Computed values

| formula | space group | case | theory | remark | result |
|---|---|---|---|---|---|
| zircon-type HfSiO4 | - | H_i-Al_Si, charge -1, spin 1/2, about C1 symmetry, nucleus: Hf with 8 O at 2.11 to 2.27 Å, 4.17 Å from the atom with the most spin | r2SCAN on HSE06 geometries | this charge is never the stable one | atomic spin population (Voronoi partitioning) 0.007 electrons |
| amorphous In-Zn oxide (In:Zn = 1:5) | - | Zn atom (neighbours O at 1.87 and 1.98 Å; H at 1.75 Å; nearest metal Zn at 2.47 Å; 1.65 Å from the defect) at an O vacancy holding one H (charge 0; as H on metal; the missing O was bonded to 1 In and 3 Zn; nearest metals Zn at 1.7 Å, Zn at 2.0 Å, Zn at 2.2 Å, In at 2.7 Å and Zn at 3.2 Å) | LAK on r2SCAN geometries | not checked against measurements; a learned potential made the glass; the isotropic part lacks core polarization | ⁶⁷Zn isotropic hyperfine parameter A_iso 122 MHz; smallest-magnitude ⁶⁷Zn A-tensor principal component 109 MHz; zinc-67 principal hyperfine parameter A of intermediate magnitude 110 MHz; largest-magnitude principal value of the ⁶⁷Zn hyperfine tensor 148 MHz |
| bare (0001)-oriented Ru | - | band of the skeletal bend at W bonded to five F and three Ru (mixed with the Ru-F stretch of F bonded to Ru and W; the higher in wavenumber of 2 such; one mode per cell) at the reacting site after the step WF6 → WF5* + F*, simulation cell of 1.0 nm² | PBEsol | such values missed their lab check in r2SCAN+rVV10; the product may have lower forms | ω_harm 347 1/cm |
| polar orthorhombic (Pca21) Hf0.5Zr0.5O2 | - | (011) layer under equibiaxial strain of +2%, one Hf16Zr16O64 special quasi-random cell, domain-wall-free switching through Pbcm with oxygen displaced across the cation layers | PBEsol | the same calculation in r2SCAN+rVV10 missed its lab check; real films switch at far lower fields | intrinsic switching field from the maximum slope of the energy path, forward 15.2 MV/cm; intrinsic coercive field from the maximum slope of the switching path, backward 15.4 MV/cm |
| monoclinic (P21/c) HfO2 with Al on 3.12% of the cation sites, Y on 3.12% of the cation sites and compensating vacancies on 1.56% of the O sites | - | stress-free, one quasi-random Hf30AlYO63 cell | r2SCAN | not checked against measurements | orientationally averaged ε_∞ 4.48 |
| antipolar Pbca phase of HfO2 with uncompensated oxygen vacancies at 1.56% of the oxygen sites | - | coherent with the polar phase's (001) plane at 0% biaxial strain, in its own energetically preferred orientation, Hf32O63 simulation cell | r2SCAN+rVV10 | - | CN_eff(Hf) 6.7; mean bond distance of Hf to its bonded neighbours 2.131 Å; CN_eff(O) 3.5; mean bond distance of O to its bonded neighbours 2.130 Å |
| baddeleyite-type HfO2 | - | Zr_Hf-W_Hf, +1 charge state, S = 1/2, symmetry close to C1 | HSE06 | - | N↑ − N↓ summed over all Hf atoms 0.03 electrons; N↑ − N↓ summed over all O atoms 0.20 electrons; N↑ − N↓ summed over all W atoms 0.76 electrons; N↑ − N↓ summed over all Zr atoms 0.00 electrons |
| second transition state in the aqueous cleavage of the Ti-N bond of Ti(OH)3-NHTi(OH)3 (a cluster model of the oxidised surface of a nitride of Ti) by Cl⁻ | - | 3 further explicit waters, etchant at 1 mol/L, a path on which the metal first binds the new group; at this point: Ti-N breaks | ωB97M-V/SMD//B3LYP-D4 | - | WBI(Ti–N_leaving) 0.07; net atomic charge of the titanium centre from intrinsic atomic orbitals 1.33 e; q_IAO(leaving N) -0.92 e |
| α-Al2O3 | - | C_O-C_O, charge +1, spin 1/2, about C1 symmetry, nucleus: Al with 5 O at 1.86 to 1.97 Å and 1 C at 2.04 Å, 2.78 Å from the atom with the most spin | PBEsol on HSE06 geometries | the isotropic part lacks core polarization | a_iso(²⁷Al) 119 MHz; ²⁷Al anisotropic hyperfine constant b (A∥ = a + 2b) 7.73 MHz |
| bare Ti(0001) | - | surface Ti atom (bonded to H and 9 Ti, and to O of the adsorbate; level with the adsorbate-free surface's top heavy atom) beside reacted MeOH (split into CH3O (on Ti) and H (on Ti)), coverage 0.84 per nm² | RPBE ΔSCF on r2SCAN+rVV10 geometries | its lab check passed, but had no case like this; other products may be lower | Ti 2p3/2 core-level binding energy relative to E_F (calibrated against one experimental peak) 453.84 eV; Ti 2p3/2 chemical shift referenced to the substrate's own Ti 2p3/2 line 0.10 eV |
| gas-phase oxidative insertion of Rh(Me-amd)(CO)2 into CH4 to form RhH(Me-amd)(CH3)(CO)2 | - | Me-amd: N,N'-dimethylacetamidinate | PW6B95-D3(BJ)//ωB97X-D3(BJ) | the same calculation in ωB97M-V missed its lab check on transition metals' reaction enthalpies | Δ_rH(298 K) 114.5 kJ mol⁻¹ |
| amorphous As2Se3 | - | one H2O molecule, at one cell's lowest site, centred 3.02 Å from the nearest atom of the undisturbed glass, closest contact H to Se 2.50 Å | r2SCAN+rVV10 | not checked against measurements; a learned potential made the glass | E_sol (vs. free gas, < 0 if bound) -0.61 eV; zero-point energy (ZPE) contribution to the energy of solution 0.06 eV |
| OH-terminated α-quartz SiO2(0001) (geminal silanols, 9.7 OH/nm²) | - | etch step (*O)2SiF(OH) + HF(g) + NH3(g) → (*O)2SiF2 + H2O(g) + NH3(g) (HF replacing OH, with NH3 as the proton's relay), in-plane cell area of 1.44 nm² | HSE06-D3(BJ)//r2SCAN+rVV10 with a ωB97M-V cluster correction | r2SCAN+rVV10 missed its lab check on barriers; a higher saddle may lie on the way; a proton is already shared or passed in the adsorbed state; the saddle covers only a later part of the step; the saddle may be that of another motion | E_a (from the adsorbed state) 0.67 eV; largest forward energy span between any two states of the reaction profile, including desorption 1.36 eV |
| VN | P-6m2, no. 187 | migration of the Cl interstitial, at the energy minimum Cl displaces one N atom and sits on its lattice site | PBEsol on rescaled r2SCAN geometries | not checked against measurements; the lowest interstitial has a host atom off its site, which may take a high barrier to reach; in the undisturbed crystal it would dissolve less, bind to vacancies much more strongly and perhaps move faster; the small cell strains the interstitial, raising its energy; the small cell strains the saddle, raising its energy; a lower path may have been missed | migration energy E_m along [001] excluding zero-point energy 4.98 eV; diffusion barrier along [001] with r2SCAN zero-point correction 4.98 eV |
| Al3Ru2 | I4/mmm, no. 139 | vacancy-mediated Ta diffusion, on the Al sublattice, in a pair with one Al vacancy | optB86b-vdW on r2SCAN geometries | the same calculation in r2SCAN missed its lab check; a lower, disordered structure isn't counted | extrinsic diffusion activation energy (fixed vacancy concentration) 1.32 eV |
| SiO2 on fully strained Si0.75Ge0.25(110) (a_∥ = a_Si) | - | Si dangling bond (backed by three Si, a centre of the Pb family) with added O near the interface, 0.8 Å deep in Si0.75Ge0.25, measured from interface 2 | HSE06 | one site in one model; shallow levels aren't counted; a lower structure may be missing; the passivant also bonds to other atoms; the defect moves or rebonds away from this site | stable defect charge at E_F − E_V = 0, with E_V that of Si0.75Ge0.25 1 e; stable charge state for the Fermi level at the Si0.75Ge0.25 conduction band minimum 0.00 e |